Simulation summary

HSE06 run on In₃SbTe₂ (space group No. 164) (remark: doubtful: it includes the strain energy of another functional's geometry) finished: energy of formation = -0.26 eV/atom